Formula & Case & Theory & Remark & Result \\
\hline
GaN & pair made of nitrogen-site arsenic and a nitrogen interstitial, net spin 1 μB at charge 0 and 0 μB at charge -1 & DD-r²SCAN & the pair isn't bound at some charges; such barriers missed their lab check, and real ones can be far lower & classical electron trapping barrier from configuration-coordinate potential energy curves, defect charge 0 before capture 0.01 eV; Marcus barrier for electron capture in charge state 0 0.00 eV \\
α-cristobalite SiO2(101) with 4.9 single silanols per nm² & band of the Si-O stretch of OH bonded to Hf and Si (one mode per cell) at the reacting site before the step O-HfBr3* + H2O → O-HfBr2(OH)* + HBr (earlier: HfBr4 binds at O-H and loses Br as HBr), 1.6 nm² cell & rev-vdW-DF2 & - & average length of the stretching bonds 1.689 angstrom \\